Calculated properties

We ran HSE06 on oxygen at an interfacial interstitial position in the TiSi(001)/Si(111) contact (areal density 1.95 × 10¹⁴ cm⁻²) (remark: the contact is strongly strained; this method puts another site lower; an idealized interface; the same calculation in r2SCAN failed its lab check) and found that its segregation energy (from the interior of Si) is 0.04 eV, its segregation energy (from the interior of TiSi) is -0.67 eV and its partition energy (inside TiSi less inside Si) is 0.71 eV.

When Fm-3m Pt(111) on Fm-3m BaF2(111) is calculated with r²SCAN+rVV10 with HSE06 band edges (remark: this method failed a lab check: a barrier's change between two metals on one substrate), the electron barrier is 4.64 eV and the hole barrier is 4.20 eV.